gas-phase ligand exchange between NbF5 and SiH(CH3)3 to form NbHF4 and SiF(CH3)3 | transition-state theory with Eckart tunneling on ωB97M-V//ωB97X-D3(BJ) (remark: not checked against measurements) | log10(k_∞/k_coll) at 100 °C -12.2 | log10(k_∞/k_coll) at 200 °C -10.7 | log10(k_∞/k_coll) at 300 °C -9.8 | log10(k_∞/k_coll) at 400 °C -9.1
low-density a-InGaZnO4 (ρ = 5.24 g/cm³), O atom (bonded to 2 Ga and 1 Zn; 3.11 Å from the defect) at an O vacancy holding one H (charge +1; as H on metal; the missing O was bonded to 1 Ga and 2 Zn; nearest metals Ga at 1.6 Å, Zn at 2.0 Å, Zn at 2.1 Å, Zn at 3.4 Å and Ga at 3.6 Å) | LAK on r²SCAN geometries (remark: such values missed their lab check; a learned potential made the glass) | C_Q (e²qQ/h) of ¹⁷O 3.75 MHz
SiC (4H polytype, (0001) surface, one H bound to each top Si), reaction Si-H* + HfCl4 → Si-HfCl3* + HCl, supercell area 0.98 nm², p_gas = 10 Pa | transition-state theory on r²SCAN+rVV10 (remark: this method missed its lab check on sticking probabilities; on the hexagonally stacked one of this polytype's two terraces; with estimated vibrations) | common logarithm of the net per-site reaction rate in s⁻¹ at 150 °C, competition from other reactions ignored -31.1 | common logarithm of the net per-site reaction rate in s⁻¹ at 250 °C, competition from other reactions ignored -25.2 | common logarithm of the net per-site reaction rate in s⁻¹ at 350 °C, competition from other reactions ignored -21.2 | common logarithm of the net per-site reaction rate in s⁻¹ at 450 °C, competition from other reactions ignored -18.3
gaseous TiO, name: titanium monoxide | ωB97M-V//ωB97X-D3(BJ) | multiplicity of the most stable spin state 3
the gas-phase ion-pair formation e⁻ + RhH → Rh⁺ + H⁻ + e⁻ | ωB97M-V//ωB97X-D3(BJ) (remark: not checked against measurements; an atom's spin-orbit lowering may be too small) | thermodynamic energy threshold E_thr at 0 K 9.33 eV
Pt in place of one Ti atom 1.3 Å below the Al-terminated γ-TiAl(110) surface, indices of the four-atom cell | r²SCAN+rVV10 on rescaled rev-vdW-DF2 geometries (remark: the same calculation in rev-vdW-DF2 missed its lab check on pure metals; the slab may have a lower magnetic state) | E_f(Pt_Ti) with respect to solid Pt and Ti -1.22 eV | solute segregation energy (zero at the corresponding site 4.2 Å deep, negative where this site is more stable) -0.37 eV
the aqueous half-reaction [WO(OH)3(H2O)2] + H⁺ + e⁻ ⇌ [W(OH)4(H2O)2] | ωB97M-V/SMD//B3LYP-D4 with 12 explicit outer waters (remark: the method's mean absolute error on like measurements is 0.19 V) | E° vs SHE -0.83 V
aqueous Si-Ge scission with HF as the etching species (SiH2(OH)-Ge(GeH3)3 cluster for SiGe), 3 additional explicit H₂O, etchant at 1 mol L⁻¹, associative reaction path | r²SCAN-D4/SMD//B3LYP-D4 (remark: this method missed its lab check; ωB97M-V's barriers for Ge and SiGe are far above those from measured etch rates) | effective activation Gibbs energy at 25 °C (maximum rise above the lowest preceding minimum, reactants included) 49.2 kJ/mol | log10(k_Eyring/s⁻¹) per bond at 25 °C with 1 mol/L etchant 4.2
(CH3)3SiCl adsorbed on bare W(110), coverage 0.88 per nm², reacted: split into SiC3H9 (on W) and Cl (on W), 1 Si-Cl bond opened | vdW-DF2 (remark: the same calculation in r2SCAN+rVV10 missed its lab check; other products may be lower) | reactive adsorption energy from the gas (negative if exothermic) -1.05 eV
aqueous-phase [Al(C2F3O2)(H2O)5]2+, octahedral, singlet, ligand bound by 1 carboxyl O; ligand, in any protonation state: trifluoroacetate | ωB97M-V/SMD//B3LYP-D4 with no outer waters | Wiberg bond order between aluminum and the coordinated carboxyl oxygen 0.42 | smallest Wiberg bond order among the Al–OH2 bonds 0.36 | largest Al–O(water) Wiberg bond index 0.39
gas-phase dissociative electron attachment e⁻ + GeMe3I → GeMe3 + I⁻ | PBE0-D3(BJ)//ωB97X-D3(BJ) (remark: not checked against measurements) | thermodynamic energy threshold E_thr at 0 K 0.23 eV
amorphous Ta2O5 with 4.7×10¹⁴ OH/cm², reaction [C4H9O3P]H* + Hf(NMe2)4 → [C4H9O3P]Hf(NMe2)3* + HNMe2 (Hf(NMe2)4 = tetrakis(dimethylamido)hafnium) at a full inhibitor layer of butylphosphonic acid (bound by BuPO3H2 + OH* → PC4H10O3* + H2O; 4.7 per nm²), 1.27 nm² surface unit cell | optB88-vdW//r²SCAN+rVV10 (remark: not checked against measurements; one patch of a glass that a learned potential made; the slab has a lower form) | reaction energy with the products still adsorbed, referenced to the separated reactants 0.13 eV
the gas-phase reaction MoH2Cp2 + cyclo[OSiH2OSiH2OSiH2OSiH2] → MoH(OSiH2OSiH2OSiH2OSiH3)Cp2, second reactant: a molecular model of a siloxane ring of four Si; surface modeled: silica | transition-state theory with Eckart tunneling on ωB97M-V//ωB97X-D3(BJ) (remark: not checked against measurements; part of the path wasn't followed, so the barrier may be higher) | log10(k_∞/k_coll) at 100 °C -34.4 | log10(k_∞/k_coll) at 200 °C -28.5 | log10(k_∞/k_coll) at 300 °C -24.7 | log10(k_∞/k_coll) at 400 °C -22.0
Mn at a (10-12)[1-210] STGB in hcp Ru, with 1.46 solute atoms per square nanometre | DFT-r2SCAN (remark: this method missed its lab check) | minimum segregation energy over all sites, relative to the most stable bulk Ru site (negative if bound) -0.38 eV
amorphous SiO2 with 4.1 OH per nm², reaction O-[C3H9Si]* + Hf(NEtMe)4 → O-Hf(NEtMe)3* + [C3H9Si]NEtMe (Hf(NEtMe)4 = tetrakis(ethylmethylamido)hafnium) at a full inhibitor layer of (dimethylamino)trimethylsilane (bound by SiMe3(NMe2) + H* → SiC3H9* + C2H7N; 2.8 per nm²), 1.45 nm² cell, gas at 10 Pa | transition-state theory on ωB97M-V//r²SCAN+rVV10 (remark: not checked against measurements; a higher saddle may lie on the way; from a constrained structure, not a true saddle; one patch of a glass that a learned potential made; the slab has a lower form; with estimated vibrations) | log10 of the rate constant from the adsorbed state in s⁻¹ at 250 °C -15.8
a-In-Ga-O (cation ratio In:Ga = 3:1), O atom (of a hydroxyl; neighbours In at 2.20 Å (which has 6 O), In at 2.27 Å (6 O), In at 2.37 Å (5 O); H at 0.977 Å; 0.98 Å from the defect) at interstitial H (charge +1; as a hydroxyl; nearest metals In at 2.5 Å, In at 2.7 Å, In at 2.7 Å, In at 2.9 Å and In at 3.2 Å) | LAK on r²SCAN geometries (remark: such values missed their lab check; a learned potential made the glass) | C_Q (e²qQ/h) of ¹⁷O -6.10 MHz | electric field gradient asymmetry parameter 0.47
gaseous NH2, name: amino radical | ωB97M-V without VV10//ωB97X-D3(BJ) (remark: not checked against measurements) | electronic contribution to the mean static polarizability 1.80 Å³
amorphous Al2O3 with 7.2 OH per nm², pyridine adsorbed, 1.11 nm² cell | r²SCAN+rVV10 (remark: includes a surface proton's move; one patch of a glass that a learned potential made; the slab has a lower form) | shortest N–Al distance between the molecule and the surface (N in the molecule, Al in the surface) 2.04 angstrom | q_Bader of the adsorbed molecule 0.01 e
gaseous TiF(NH2), name: amidofluorotitanium | PBE0-D3(BJ)//ωB97X-D3(BJ) (remark: not checked against measurements) | first vertical ionization energy 7.21 eV | adiabatic ionization energy (AIE) 7.01 eV | EA_vert 0.51 eV | adiabatic electron affinity (EA_a) 0.55 eV | vertical photodetachment energy of the anion 0.58 eV
the reactant complex of the gas-phase ligand exchange ScBr3 + SiH3N(CH3)2 → Sc(N(CH3)2)Br2 + SiH3Br, singlet | ωB97X-D3(BJ) | Si-Br bond distance (bond that forms during the reaction) 3.59 angstrom | Mayer bond index of the Si-Br bond that the reaction creates 0.03
sublimation 1/2 Cu2(C11H23N2O)2(s) → CuC11H23N2O(g) (C11H23N2O has SMILES CC(C)N=C([N-]C(C)C)OC(C)(C)C), molecular crystal, space group Pbca, Z = 4 | rev-vdW-DF2 (remark: this method missed its lab check on differences between like compounds; probably too high, as the crystal has no thermal expansion or disorder) | ΔS_sub(298 K, 1 bar) 262 J/(mol K)
Al-terminated CsCl-type NiAl(100) roughened by 0.5 monolayer of its own atoms on random lattice sites, mean over 2 configurations, 131 Å² surface unit cell | PBEsol + Boltzmann transport (remark: the same calculation in r2SCAN missed its lab check on pure metals) | diffuse scattering fraction 1 - p (0 for specular scattering) 0.833 | (ρ_film − ρ_0)·t/2 for a thick film with two identical surfaces 9.55 μΩ cm nm
wurtzite GaN doped with 8.33% In on the cation sites, fully relaxed, single Ga44In4N48 SQS | r²SCAN+rVV10 | mean q_B(Ga) 1.66 e | mean q_B(In) 1.58 e | mean q_B(N) -1.66 e
P_S in free-standing monolayer 1T-ZrS2 | DFT-HSE06 (remark: a further charge may be stable) | equilibrium charge state at midgap -1 e | highest accessible stable charge state q 2 e | minimum stable defect charge q_min -1 e
aqueous deprotonation reaction [Ti(OH)3(H2O)3]⁺ → [Ti(OH)4(H2O)2] + H⁺ | ωB97M-V/SMD//B3LYP-D4 with 12 explicit outer waters plus a DLPNO-CCSD(T) correction found without them (remark: the same calculation in ωB97M-V/SMD missed its lab check; the method's mean absolute error on like measurements is 1.9 log units) | pKa (25 °C) 8.8
a-In-Zn-O (cation ratio In:Zn = 1:5), Zn atom (bonded to 4 O; 3.63 Å from the defect) at interstitial H (charge -1; as a hydroxyl; nearest metals Zn at 2.3 Å, Zn at 2.3 Å, Zn at 2.6 Å, Zn at 2.7 Å and Zn at 2.9 Å) | HSE06 on r²SCAN geometries (remark: such values missed their lab check; a learned potential made the glass; it may ionize in a larger cell; metals trap two of the electrons, and in HSE06 such forms are almost never as stable as charge +1) | C_Q(⁶⁷Zn) 19.8 MHz
zinc-blende SiGe, vacancy–B complex (VSi–BGe), an ordered alloy, charge 0, spin 1/2, about Cs symmetry, nucleus: Ge with 4 Si at 2.40 to 2.41 Å, 3.95 Å from the atom with the most spin, mean of 2 alike | r²SCAN on HSE06 geometries | Voronoi atomic spin population ρ 0.034 electrons
SiH(NMe2)3 adsorbed on hydroxylated anatase TiO2(001), with 4.7 terminal OH per nm², coverage 0.78 per nm², reacted: its Si on 1 O, rearranged, and in the adsorbate 1 Si-H bond opened and 1 N-H bond formed, and in the surface 1 O-H bond opened and 1 O-H bond formed | rev-vdW-DF2//r²SCAN+rVV10 (remark: not checked against measurements; electrons probably enter the slab's conduction band, so it's sensitive to the cell and method; the real surface's reconstruction is left out; other products may be lower) | reactive adsorption energy from the gas (negative if exothermic) -1.31 eV
Si adatom on the Si-terminated (110) surface of CrB-type LuSi, bulk-truncated surface, most stable termination | DFT-PBEsol (remark: not checked against measurements; uses lower magnetic states in which it wasn't relaxed) | effective formation energy, measured from the perfectly stoichiometric bulk crystal at 300 °C 0.33 eV
H3O⁺-mediated Si–N bond hydrolysis in Si(CH3)3–NHSiH3 (SiCN cluster model) in aqueous solution, 3 additional explicit H₂O, etchant at 1 mol L⁻¹, associative reaction path | LC-ωPBE-D3(BJ)/SMD//B3LYP-D4 (remark: this method missed its lab check) | Gibbs free energy of the reactant complex relative to the separated reactants at 25 °C 3.4 kJ/mol | Gibbs free energy of the first transition state (Si-O bond formation) relative to the separated reactants at 25 °C 36.9 kJ/mol | Gibbs energy of the addition intermediate at 25 °C measured from the isolated reactants 32.2 kJ/mol | relative Gibbs energy of the post-reaction complex (25 °C, separated reactants as zero) -26.5 kJ/mol
wurtzite AlN with 4.17% Ca and 4.17% Sn on the cation sublattice, stress-free, Al44Ca2Sn2N48 SQS supercell, one configuration, monodomain | r²SCAN+rVV10 (remark: this method missed its lab check) | 33 component of the piezoelectric strain tensor d 6.1 pm/V | 31 component of the piezoelectric strain tensor d -2.5 pm/V | 15 component of the piezoelectric strain tensor d -3.2 pm/V | effective thin-film piezoelectric constant d33,f, clamped in plane, along c 4.47 pm/V
NH2/NH-terminated amorphous Si3N4 (4.3 NH2/nm², 4.3 NH/nm²), reaction N-H* + MoO2Cl2 → N-MoO2Cl* + HCl at a full inhibitor layer of acetic acid (bound by AcOH + NH2* → C2H3O2* + NH3; 4.3 per nm²), 1.16 nm² surface unit cell | rev-vdW-DF2//r²SCAN+rVV10 (remark: not checked against measurements; its edge-sharing tetrahedra may be unusually reactive; one patch of a glass that a learned potential made; the slab has a lower form) | E_TS relative to the separated reactants 0.66 eV | transition-state energy relative to the adsorbed state 1.45 eV | reaction energy with the products still adsorbed, referenced to the separated reactants -0.06 eV | ΔE_r for non-interacting reactants going to non-interacting products 0.22 eV